Relaxed structures from a DFT study of these cases:
- an O vacancy with 2 N in place of 2 O beside it near the interface of amorphous Al2O3 on β-Ga2O3(-201)
- an O vacancy near the interface of amorphous Al2O3 on β-Ga2O3(-201)

They can include metastable forms and reference structures, such as a clean host or a free molecule. Learned potentials proposed many of the starting structures, and made any amorphous part.

A periodic cell (Al48Ga60N2O159, charge +1, net moment 1 μB), relaxed in r2SCAN:
269
Lattice="10.5862 0 0 0.3246 10.5813 0 0 0 25.3893" pbc="T T T"
Al 0.467 9.916 0.038
Ga 5.964 8.675 0.12
Ga 3.672 6.655 0.228
Ga 7.831 0.137 0.439
Ga 9.874 2.249 0.366
Ga 1.689 4.234 0.443
O 3.377 4.852 0.823
O 5.443 6.939 0.786
O 7.599 9.068 1.037
O 0.988 2.664 1.081
O 0.398 5.512 1.078
O 4.759 9.953 1.107
O 9.59 0.464 1.186
O 3.881 1.91 1.24
O 6.2 4.007 1.155
O 8.383 6.13 1.177
O 6.644 1.429 1.262
O 2.603 7.692 1.291
O 10.485 8.489 1.322
O 1.845 10.424 1.323
O 8.819 3.382 1.431
Ga 6.452 5.886 2.03
Ga 4.335 3.761 2.096
Ga 2.073 1.603 2.242
Ga 8.684 8.024 2.201
Ga 3.21 9.274 2.177
Ga 1.037 7.184 2.261
Ga 5.063 0.793 2.428
Ga 7.267 2.897 2.485
Ga 9.378 4.944 2.498
Ga 10.838 10.113 2.643
O 4.934 5.311 3.134
O 2.759 3.211 3.173
O 7.112 7.363 3.169
O 3.313 0.39 3.311
O 5.503 2.526 3.347
O 9.889 6.716 3.274
O 7.657 4.636 3.373
O 2.071 6.032 3.442
O 4.281 8.189 3.431
O 1.483 8.836 3.425
O 0.622 1.081 3.501
O 9.25 9.453 3.469
O 6.449 10.259 3.526
O 8.318 1.769 3.619
O 10.52 3.93 3.591
Ga 3.782 6.496 3.976
Ga 5.98 8.539 4.032
Ga 1.659 4.359 4.09
Ga 7.786 0.107 4.179
Ga 10.002 2.267 4.173
Ga 9.746 6.892 5.147
Ga 3.186 0.537 5.169
Ga 5.372 2.659 5.209
Ga 7.551 4.772 5.223
Ga 1.373 8.97 5.267
O 4.886 0.974 5.745
O 9.254 5.216 5.749
O 7.064 3.09 5.79
O 0.839 7.294 5.76
O 3.059 9.451 5.775
O 3.66 6.615 5.885
O 5.85 8.72 5.919
O 7.671 0.28 6.025
O 2.063 1.731 5.993
O 9.861 2.405 6.025
O 4.221 3.856 5.959
O 1.492 4.502 5.955
O 6.4 5.963 5.969
O 8.597 8.067 5.962
O 10.784 10.185 6.008
Ga 0.493 1.158 7.008
Ga 2.684 3.27 6.998
Ga 10.28 4.158 7.007
Ga 4.847 5.387 6.972
Ga 1.895 6.246 6.97
Ga 7.043 7.495 6.971
Ga 4.092 8.364 6.959
Ga 9.219 9.605 7.001
Ga 6.244 10.501 6.998
Ga 8.089 2.042 7.054
O 9.295 0.801 8.045
O 0.919 2.924 8.012
O 3.103 5.042 8.013
O 0.341 5.675 8.025
O 5.268 7.135 7.993
O 2.514 7.801 7.97
O 7.453 9.237 8
O 4.715 9.91 8.022
O 6.537 1.445 8.088
O 8.725 3.578 8.065
O 1.531 0.095 8.243
O 8.071 6.431 8.237
O 10.248 8.546 8.237
O 3.731 2.226 8.256
O 5.879 4.327 8.268
Ga 3.228 0.538 8.774
Ga 7.566 4.775 8.844
Ga 9.765 6.866 8.798
Ga 1.363 8.986 8.768
Ga 5.405 2.661 8.89
Ga 7.345 9.384 9.849
Ga 9.153 0.96 9.902
Ga 0.792 3.082 9.863
Ga 2.985 5.167 9.884
Ga 5.164 7.264 9.855
O 0.28 1.406 10.419
O 6.86 7.695 10.422
O 2.483 3.497 10.456
O 4.668 5.609 10.481
O 9.022 9.847 10.458
O 3.131 0.68 10.644
O 3.975 8.447 10.608
O 1.216 9.135 10.63
O 10.207 4.263 10.654
O 7.456 4.893 10.724
O 1.808 6.37 10.656
O 9.646 7.027 10.668
N 5.924 0.011 10.808
O 8.042 2.096 10.831
O 5.308 2.778 10.774
Ga 1.31 0.324 11.607
Ga 2.418 7.907 11.627
Ga 4.588 9.981 11.622
Ga 3.551 2.439 11.738
Ga 8.666 3.696 11.706
Ga 0.238 5.81 11.658
Ga 7.872 6.68 11.72
Ga 10.064 8.789 11.68
Ga 5.695 4.555 11.787
Ga 6.478 1.558 11.943
O 1.977 1.819 12.633
O 2.805 9.643 12.62
O 4.094 4.029 12.699
O 6.317 6.117 12.735
O 8.503 8.236 12.683
O 10.642 10.37 12.656
O 9.114 5.483 12.778
O 0.652 7.618 12.796
O 5.685 8.941 12.824
O 4.671 1.262 12.932
O 9.717 2.662 12.909
O 6.94 3.386 12.919
O 1.272 4.771 12.868
O 3.417 6.936 12.964
Ga 0.856 3.058 13.304
Ga 9.143 0.984 13.394
Ga 5.132 7.32 13.439
Ga 7.359 9.434 13.43
N 7.28 0.711 13.543
Ga 2.944 5.236 13.452
Al 2.674 9.714 14.372
Al 9.2 5.588 14.571
Al 0.515 7.737 14.601
Al 4.575 0.997 14.699
Al 7.059 3.483 14.713
O 4.333 9.935 14.837
O 0.942 2.993 15.145
O 8.751 3.979 15.141
O 0.211 6.078 15.126
O 1.315 0.306 15.166
O 5.673 4.547 15.195
O 2.094 8.28 15.198
O 9.255 1.175 15.278
O 2.912 5.128 15.265
O 7.992 6.677 15.306
O 5.285 7.353 15.303
O 7.277 9.352 15.316
O 3.611 2.307 15.402
O 9.952 8.85 15.455
Al 7.37 0.612 15.859
Al 6.387 6.081 15.87
Al 1.938 1.764 16.005
Al 9.972 2.873 16.032
Al 4.06 3.952 16.081
Al 5.498 8.999 16.102
O 7.053 2.41 16.174
Al 10.556 10.46 16.192
Al 1.423 5.274 16.438
Al 8.41 8.209 16.364
O 5.425 0.366 16.511
Al 2.316 8.406 17.004
O 10.608 4.243 17.126
O 0.163 1.538 17.155
O 8.641 10.502 17.243
O 3.964 9.112 17.269
O 2.645 4.244 17.418
O 6.851 5.286 17.361
O 1.489 6.866 17.369
O 6.701 8.167 17.365
O 1.049 9.601 17.461
O 2.628 1.116 17.559
O 5.012 3.544 17.654
O 9.267 7.171 17.676
Al 4.113 0.218 17.805
Al 6.819 3.385 17.804
Al 1.099 0.554 18.324
Al 8.207 5.856 18.314
Al 3.762 4.134 18.735
O 8.482 4.072 18.653
Al 0.285 7.385 18.706
Al 10.251 4.045 18.833
Al 7.802 0.474 18.878
O 6.662 1.891 18.927
Al 6.626 8.2 19.14
O 4.485 0.414 19.548
O 10.622 5.703 19.535
O 2.094 7.901 19.627
O 4.147 5.556 19.68
O 7.505 6.711 19.7
O 4.925 8.294 19.725
O 7.549 9.576 19.723
O 0.485 2.846 19.828
O 9.138 0.675 19.933
O 10.292 8.578 19.908
O 1.176 0.184 19.969
O 3.492 2.901 19.974
Al 5.278 2.071 20.192
Al 3.587 7.169 20.159
Al 1.953 3.038 20.821
Al 1.24 9.101 20.835
Al 4.452 9.718 20.75
Al 10.531 1.256 20.942
O 5.847 3.693 20.909
Al 9.067 9.566 20.909
Al 5.034 5.268 21.325
Al 0.308 5.773 21.295
Al 7.987 6.458 21.399
O 1.666 4.635 21.646
O 2.944 9.423 21.734
O 9.224 5.185 21.818
O 4.074 6.822 21.832
O 5.442 1.438 21.889
O 8.647 7.995 21.928
O 10.613 10.204 21.93
O 1.562 1.812 21.966
O 0.891 7.28 21.984
O 6.399 6.221 22.059
O 5.559 9.296 22.057
O 9.495 2.183 22.248
O 8.153 10.516 22.33
Al 6.163 0.042 22.743
Al 5.611 3.085 22.727
O 4.281 4.338 22.707
Al 5.477 7.627 22.828
Al 8.883 3.705 22.914
Al 9.261 0.623 23.244
Al 2.657 4.747 23.156
O 7.177 3.67 23.472
Al 3.102 9.4 23.54
Al 1.732 1.712 23.696
Al 0.978 7.347 23.722
Al 8.624 8.266 23.688
O 6.914 7.94 23.989
O 3.048 0.518 24.096
O 2.056 3.405 24.147
O 2.203 6.119 24.204
O 9.865 7.017 24.24
O 4.269 8.159 24.183
O 1.524 8.934 24.245
O 0.233 1.01 24.367
O 5.264 2.373 24.372
O 9.738 4.133 24.419
O 9.415 9.704 24.413
O 6.185 10.473 24.493
O 8.254 1.656 24.683
Al 6.795 2.857 25.143
Al 4.478 0.944 25.154
Al 9.578 5.644 25.314

A periodic cell (Al48Ga60N2O159, charge +1, net moment 1 μB), relaxed in r2SCAN:
269
Lattice="10.5862 0 0 0.3246 10.5813 0 0 0 25.3893" pbc="T T T"
Al 0.452 9.912 0.037
Ga 5.959 8.678 0.132
Ga 3.665 6.659 0.217
Ga 7.825 0.139 0.438
Ga 9.868 2.252 0.354
Ga 1.679 4.235 0.437
O 3.37 4.855 0.812
O 5.435 6.945 0.791
O 7.594 9.072 1.041
O 0.976 2.67 1.086
O 6.2 4.012 1.147
O 0.384 5.509 1.077
O 4.749 9.954 1.104
O 9.582 0.467 1.187
O 3.871 1.912 1.233
O 8.375 6.131 1.172
O 6.642 1.435 1.26
O 2.601 7.695 1.285
O 10.48 8.49 1.317
O 1.839 10.428 1.315
O 8.823 3.387 1.428
Ga 6.459 5.891 2.018
Ga 4.337 3.77 2.079
Ga 2.073 1.61 2.23
Ga 1.035 7.19 2.247
Ga 8.688 8.029 2.194
Ga 3.205 9.28 2.167
Ga 5.063 0.803 2.416
Ga 7.27 2.908 2.475
Ga 9.386 4.951 2.486
Ga 10.84 10.123 2.637
O 4.94 5.316 3.12
O 2.764 3.221 3.163
O 7.121 7.367 3.16
O 3.315 0.401 3.296
O 5.506 2.539 3.33
O 9.896 6.724 3.265
O 7.667 4.644 3.364
O 2.076 6.046 3.429
O 4.289 8.205 3.415
O 1.49 8.845 3.411
O 0.626 1.089 3.494
O 9.255 9.457 3.461
O 6.454 10.273 3.509
O 8.321 1.782 3.609
O 10.526 3.945 3.587
Ga 3.792 6.51 3.946
Ga 5.991 8.55 4.008
Ga 1.666 4.374 4.069
Ga 7.793 0.117 4.159
Ga 10.007 2.28 4.153
Ga 3.199 0.567 5.146
Ga 9.769 6.912 5.132
Ga 5.388 2.685 5.184
Ga 7.574 4.792 5.21
Ga 1.393 8.993 5.248
O 4.899 1.002 5.725
O 9.273 5.243 5.747
O 7.077 3.114 5.779
O 0.86 7.318 5.751
O 3.078 9.48 5.755
O 4.241 3.892 5.927
O 1.505 4.543 5.936
O 6.43 6.003 5.929
O 3.69 6.65 5.854
O 8.623 8.088 5.944
O 5.883 8.748 5.892
O 7.69 0.297 6.003
O 2.068 1.767 5.954
O 9.869 2.434 6.005
O 10.795 10.207 5.971
Ga 2.687 3.314 6.95
Ga 4.877 5.431 6.923
Ga 7.08 7.516 6.949
Ga 4.129 8.389 6.917
Ga 0.5 1.187 6.969
Ga 8.117 2.067 7.035
Ga 10.294 4.192 7
Ga 1.918 6.277 6.952
Ga 9.247 9.625 6.977
Ga 6.279 10.516 6.959
O 2.563 7.818 7.946
O 9.322 0.823 8.013
O 6.556 1.47 8.05
O 0.937 2.968 7.981
O 3.142 5.09 7.977
O 0.369 5.7 8.043
O 5.322 7.176 7.958
O 7.494 9.259 7.984
O 4.751 9.933 7.976
O 8.751 3.604 8.063
O 1.543 0.105 8.17
O 3.733 2.262 8.176
O 5.922 4.391 8.208
O 8.101 6.457 8.238
O 10.283 8.552 8.207
Ga 3.242 0.564 8.661
Ga 5.41 2.723 8.745
Ga 1.399 8.997 8.725
Ga 9.787 6.895 8.814
Ga 7.599 4.802 8.861
Ga 0.823 3.155 9.83
Ga 3.042 5.263 9.84
Ga 5.264 7.318 9.814
Ga 7.472 9.399 9.835
Ga 9.252 0.979 9.877
O 0.372 1.45 10.335
O 2.529 3.586 10.372
O 4.729 5.682 10.446
O 6.943 7.739 10.435
O 9.157 9.856 10.391
O 3.161 0.705 10.515
O 5.332 2.87 10.617
O 4.1 8.511 10.57
O 1.319 9.14 10.578
O 10.283 4.301 10.73
O 7.514 4.921 10.732
O 1.867 6.44 10.654
O 9.663 7.08 10.708
N 6.07 0.054 10.775
O 8.144 2.132 10.775
Ga 1.451 0.351 11.453
Ga 4.679 10.081 11.547
Ga 3.567 2.545 11.605
Ga 2.547 7.969 11.571
Ga 6.483 1.747 11.681
Ga 5.792 4.645 11.739
Ga 0.299 5.896 11.7
Ga 10.101 8.828 11.696
Ga 8.754 3.674 11.768
Ga 7.936 6.787 11.793
O 2.015 1.929 12.53
O 10.832 10.364 12.511
O 4.63 1.267 12.603
O 4.189 4.089 12.618
O 2.923 9.677 12.565
O 6.383 6.187 12.743
O 8.477 8.518 12.719
O 7.023 3.295 12.802
O 9.152 5.494 12.801
O 0.616 7.63 12.824
O 5.762 9.101 12.846
O 9.913 2.587 12.944
O 1.419 4.907 12.874
O 3.527 7.036 12.961
Ga 0.996 3.23 13.297
Ga 5.252 7.452 13.449
Ga 3.115 5.322 13.46
Ga 7.346 9.736 13.617
Ga 10.287 0.953 13.799
Al 2.783 9.694 14.323
Al 4.75 1.025 14.354
N 6.621 1.037 14.355
Al 9.202 5.428 14.601
Al 0.47 7.702 14.639
Al 7.11 2.979 14.707
O 1.389 0.436 14.826
O 4.401 10.037 14.906
O 8.761 3.787 15.075
O 5.765 4.28 15.146
O 0.216 6 15.121
O 0.965 2.948 15.177
O 2.057 8.328 15.17
O 9.294 1.028 15.272
O 3.756 2.24 15.279
O 2.999 5.074 15.255
O 7.995 6.524 15.296
O 5.328 7.257 15.307
O 7.248 9.237 15.405
O 9.881 8.753 15.554
Al 2.119 1.724 15.833
Al 6.394 5.859 15.768
Al 4.149 3.856 16.044
Al 9.937 2.783 16.111
Al 7.041 0.551 16.155
Al 5.501 8.903 16.233
Al 1.417 5.194 16.432
Al 8.338 8.02 16.356
O 7.262 2.355 16.502
Al 10.167 10.366 16.514
O 5.498 0.065 16.999
Al 2.231 8.371 16.983
O 10.563 4.194 17.145
O 10.531 1.466 17.269
O 1.442 6.82 17.342
O 3.868 9.003 17.279
O 2.581 1.052 17.444
O 2.626 4.155 17.372
O 6.804 5.226 17.357
O 6.702 8.027 17.425
O 0.992 9.604 17.423
O 8.56 10.459 17.361
O 4.999 3.493 17.669
O 9.234 7.075 17.702
Al 4.011 0.088 17.908
Al 6.821 3.365 17.921
Al 1.062 0.566 18.282
Al 8.106 5.839 18.345
Al 3.729 4.111 18.708
Al 0.249 7.312 18.723
O 8.433 4.1 18.77
Al 10.2 4.032 18.858
Al 7.692 0.475 18.99
O 6.59 1.886 19.077
Al 6.586 8.176 19.179
O 4.322 0.414 19.639
O 10.643 5.663 19.561
O 2.045 7.874 19.613
O 4.104 5.537 19.664
O 7.446 6.688 19.747
O 4.875 8.301 19.731
O 0.438 2.825 19.846
O 7.481 9.55 19.795
O 1.133 0.162 19.928
O 10.248 8.544 19.896
O 9.078 0.637 19.978
O 3.436 2.904 19.972
Al 3.547 7.151 20.134
Al 5.178 2.059 20.242
Al 1.905 3.027 20.827
Al 1.198 9.079 20.82
Al 4.385 9.69 20.799
Al 10.5 1.23 20.93
O 5.78 3.69 20.938
Al 9.035 9.532 20.925
Al 4.986 5.265 21.333
Al 0.282 5.75 21.317
Al 7.95 6.431 21.433
O 1.631 4.61 21.671
O 2.878 9.393 21.75
O 9.198 5.167 21.836
O 4.042 6.821 21.812
O 5.399 1.434 21.93
O 8.622 7.968 21.944
O 10.591 10.175 21.928
O 1.541 1.779 21.958
O 0.859 7.263 21.988
O 6.359 6.201 22.094
O 5.503 9.286 22.094
O 9.476 2.161 22.252
O 8.126 10.484 22.357
Al 5.582 3.093 22.744
O 4.254 4.353 22.742
Al 6.133 0.032 22.753
Al 5.444 7.609 22.842
Al 8.864 3.681 22.918
Al 9.243 0.606 23.243
Al 2.623 4.729 23.17
O 7.161 3.662 23.479
Al 3.068 9.377 23.549
Al 1.716 1.69 23.687
Al 0.945 7.335 23.724
Al 8.597 8.264 23.696
O 6.886 7.939 23.998
O 3.03 0.496 24.095
O 2.041 3.377 24.153
O 2.157 6.097 24.214
O 9.835 7.009 24.245
O 4.228 8.124 24.19
O 1.496 8.917 24.256
O 0.219 0.997 24.366
O 5.242 2.376 24.387
O 9.73 4.115 24.418
O 9.4 9.697 24.423
O 6.169 10.471 24.504
O 8.244 1.653 24.683
Al 4.457 0.939 25.148
Al 6.781 2.848 25.142
Al 9.562 5.63 25.308

A periodic cell (Al48Ga60N2O159, charge +2), relaxed in r2SCAN:
269
Lattice="10.5862 0 0 0.3246 10.5813 0 0 0 25.3893" pbc="T T T"
Al 0.448 9.91 0.039
Ga 5.952 8.676 0.138
Ga 3.659 6.659 0.218
Ga 7.819 0.138 0.442
Ga 9.864 2.25 0.356
Ga 1.677 4.229 0.446
O 3.368 4.854 0.807
O 5.43 6.944 0.79
O 7.592 9.067 1.035
O 0.973 2.663 1.083
O 6.195 4.011 1.147
O 0.382 5.504 1.078
O 4.746 9.955 1.101
O 9.577 0.465 1.182
O 3.869 1.912 1.233
O 8.371 6.126 1.172
O 6.639 1.435 1.257
O 2.595 7.696 1.282
O 10.475 8.489 1.314
O 1.834 10.428 1.313
O 8.816 3.388 1.423
Ga 6.455 5.889 2.018
Ga 4.334 3.769 2.079
Ga 2.069 1.608 2.232
Ga 1.031 7.189 2.247
Ga 8.684 8.027 2.196
Ga 3.199 9.279 2.168
Ga 5.059 0.804 2.418
Ga 7.266 2.908 2.477
Ga 9.379 4.95 2.491
Ga 10.835 10.122 2.638
O 4.936 5.316 3.118
O 2.759 3.222 3.158
O 7.116 7.366 3.159
O 3.312 0.4 3.296
O 5.503 2.536 3.331
O 9.892 6.723 3.265
O 7.662 4.639 3.368
O 2.072 6.046 3.428
O 4.285 8.205 3.414
O 1.486 8.844 3.41
O 0.622 1.087 3.493
O 9.25 9.457 3.46
O 6.451 10.272 3.509
O 8.317 1.782 3.61
O 10.521 3.943 3.586
Ga 3.788 6.509 3.945
Ga 5.986 8.549 4.007
Ga 1.662 4.374 4.067
Ga 7.789 0.116 4.159
Ga 10.004 2.278 4.153
Ga 3.196 0.563 5.145
Ga 9.766 6.908 5.133
Ga 5.383 2.68 5.183
Ga 7.571 4.784 5.215
Ga 1.39 8.99 5.247
O 4.897 0.997 5.73
O 9.269 5.239 5.749
O 7.072 3.105 5.789
O 0.855 7.317 5.755
O 3.075 9.477 5.757
O 4.238 3.889 5.924
O 1.501 4.542 5.935
O 6.428 5.997 5.931
O 3.687 6.648 5.854
O 8.621 8.084 5.948
O 5.88 8.744 5.893
O 7.685 0.296 6.006
O 2.066 1.763 5.952
O 9.866 2.429 6.005
O 10.791 10.204 5.973
Ga 2.683 3.313 6.945
Ga 4.873 5.427 6.921
Ga 7.078 7.509 6.949
Ga 4.124 8.38 6.915
Ga 0.499 1.183 6.965
Ga 8.122 2.061 7.035
Ga 10.292 4.189 7
Ga 1.914 6.273 6.952
Ga 9.245 9.62 6.977
Ga 6.275 10.503 6.955
O 2.559 7.815 7.948
O 9.318 0.818 8.015
O 0.935 2.965 7.979
O 3.141 5.088 7.976
O 0.367 5.697 8.044
O 5.319 7.172 7.959
O 7.49 9.255 7.987
O 4.747 9.929 7.979
O 6.551 1.457 8.067
O 8.749 3.597 8.066
O 1.537 0.104 8.17
O 3.729 2.262 8.173
O 5.919 4.386 8.21
O 8.097 6.455 8.244
O 10.275 8.555 8.219
Ga 3.236 0.566 8.653
Ga 5.402 2.721 8.746
Ga 1.397 8.995 8.724
Ga 9.785 6.89 8.813
Ga 7.597 4.796 8.86
Ga 0.823 3.155 9.825
Ga 3.042 5.262 9.836
Ga 5.264 7.314 9.812
Ga 7.468 9.394 9.837
Ga 9.25 0.981 9.876
O 0.368 1.452 10.338
O 2.528 3.586 10.373
O 4.731 5.679 10.45
O 6.94 7.737 10.442
O 9.148 9.859 10.402
O 3.154 0.712 10.509
O 5.329 2.863 10.618
O 4.105 8.51 10.576
O 1.316 9.142 10.579
O 10.286 4.298 10.732
O 7.516 4.92 10.734
O 1.871 6.44 10.653
O 9.665 7.078 10.709
N 6.064 0.051 10.769
O 8.142 2.128 10.779
Ga 1.445 0.353 11.453
Ga 4.662 10.098 11.531
Ga 3.564 2.551 11.606
Ga 2.546 7.969 11.57
Ga 6.486 1.742 11.681
Ga 5.798 4.646 11.744
Ga 0.305 5.892 11.697
Ga 10.107 8.825 11.697
Ga 8.757 3.672 11.769
Ga 7.949 6.778 11.788
O 2.017 1.928 12.534
O 10.834 10.361 12.518
O 4.632 1.269 12.598
O 4.195 4.09 12.621
O 2.927 9.683 12.562
O 6.391 6.193 12.743
O 8.486 8.512 12.724
O 7.025 3.3 12.802
O 9.159 5.492 12.802
O 0.627 7.629 12.82
O 5.766 9.139 12.847
O 9.915 2.588 12.949
O 1.426 4.909 12.875
O 3.537 7.044 12.961
Ga 0.998 3.233 13.295
Ga 5.262 7.46 13.435
Ga 3.122 5.328 13.459
Ga 7.378 9.747 13.61
Ga 10.291 0.955 13.802
Al 4.76 1.027 14.348
N 6.632 1.044 14.344
Al 2.788 9.694 14.317
Al 9.213 5.429 14.601
Al 0.479 7.701 14.633
Al 7.119 2.989 14.704
O 1.399 0.435 14.835
O 4.423 10.023 14.889
O 8.769 3.789 15.079
O 5.775 4.282 15.148
O 0.227 6.001 15.123
O 0.97 2.95 15.177
O 2.066 8.329 15.166
O 9.294 1.021 15.276
O 3.768 2.236 15.278
O 3.012 5.076 15.254
O 8.007 6.527 15.299
O 5.346 7.268 15.294
O 7.267 9.248 15.401
O 9.895 8.754 15.556
Al 2.127 1.731 15.831
Al 6.404 5.863 15.763
Al 4.16 3.855 16.043
Al 7.065 0.552 16.147
Al 9.946 2.787 16.115
Al 5.518 8.904 16.226
Al 1.428 5.192 16.427
Al 8.353 8.022 16.354
O 7.269 2.353 16.501
Al 10.181 10.363 16.512
O 5.511 0.073 16.986
Al 2.243 8.37 16.972
O 10.574 4.195 17.149
O 10.538 1.463 17.271
O 1.461 6.817 17.344
O 3.879 9.01 17.268
O 2.591 1.053 17.442
O 2.637 4.145 17.364
O 6.809 5.232 17.356
O 6.711 8.034 17.423
O 1.001 9.597 17.435
O 8.573 10.454 17.366
O 5.01 3.488 17.674
O 9.246 7.083 17.706
Al 4.024 0.093 17.9
Al 6.831 3.371 17.918
Al 1.077 0.568 18.277
Al 8.113 5.845 18.345
Al 3.733 4.108 18.706
Al 0.266 7.312 18.716
O 8.437 4.104 18.768
Al 10.204 4.038 18.86
Al 7.68 0.46 18.979
O 6.603 1.883 19.083
Al 6.581 8.173 19.178
O 4.327 0.414 19.632
O 10.643 5.673 19.564
O 2.026 7.874 19.623
O 4.096 5.538 19.66
O 7.449 6.692 19.747
O 4.867 8.302 19.723
O 7.48 9.546 19.8
O 1.113 0.168 19.929
O 0.437 2.831 19.854
O 10.233 8.558 19.9
O 9.078 0.638 19.984
O 3.434 2.904 19.972
Al 3.539 7.151 20.131
Al 5.175 2.062 20.241
Al 1.907 3.04 20.832
Al 1.199 9.082 20.843
Al 4.387 9.692 20.796
Al 10.518 1.24 20.948
O 5.778 3.692 20.933
Al 9.014 9.526 20.956
Al 4.98 5.268 21.331
Al 0.278 5.753 21.321
Al 7.943 6.431 21.436
O 1.629 4.62 21.676
O 2.876 9.403 21.747
O 9.194 5.171 21.837
O 4.035 6.826 21.808
O 5.39 1.437 21.928
O 10.585 10.179 21.929
O 1.535 1.786 21.961
O 0.844 7.282 21.982
O 8.615 7.971 21.956
O 6.352 6.204 22.093
O 5.506 9.286 22.088
O 9.467 2.162 22.24
O 8.119 10.507 22.342
Al 5.577 3.094 22.744
O 4.25 4.353 22.737
Al 6.124 0.037 22.753
Al 5.436 7.611 22.843
Al 8.856 3.687 22.917
Al 2.622 4.732 23.177
Al 9.236 0.609 23.253
O 7.156 3.661 23.477
Al 3.065 9.381 23.552
Al 1.714 1.693 23.695
Al 0.941 7.339 23.726
Al 8.593 8.246 23.718
O 6.878 7.939 23.999
O 3.027 0.499 24.095
O 2.037 3.38 24.155
O 2.156 6.106 24.206
O 9.834 6.998 24.246
O 4.224 8.129 24.187
O 1.489 8.922 24.251
O 0.211 0.999 24.359
O 5.24 2.372 24.386
O 9.727 4.107 24.416
O 9.39 9.693 24.415
O 6.168 10.472 24.502
O 8.241 1.649 24.676
Al 6.779 2.847 25.146
Al 4.453 0.936 25.153
Al 9.56 5.619 25.313
